bixbyite In2O3, Cu_In, S = 3/2 center of charge +1 and roughly C1 symmetry, on the In site coordinated by 6 O at 2.18 Å on average by DD-PBE0 on HSE06 geometries (remark: the ground state is unsure) → total copper spin population 1.02 electrons, total indium spin population -0.03 electrons, total oxygen spin population 2.02 electrons